According to HSE, ScRhNiCu [F-43m] has a bulk modulus of 149 GPa.
According to rSCAN, CuAl [Pm-3m] (+1.6% biaxial strain in the (001) plane) has a density of states within about 0.2 eV of the Fermi level of 0.274 states/eV per atom, a mean Fermi velocity of 9.221 10⁵ m/s and a mean in-plane stress, positive in tension of -1.952 GPa.
According to GGA-PBEsol, LiLaNI [R3m] has a density of 5.165 g/cm³, a mean distance to the nearest neighbour of 2.227 Å, a lattice constant a of 3.935 Å, a lattice constant c of 20.62 Å and a mean distance from the I site to its 3 nearest neighbours of 2.741 Å.
At the DFT-LDA level, MgGa3O [Pm-3m, no. 221] shows a lowest optical phonon at the zone centre (negative if imaginary) of -173.0 cm⁻¹.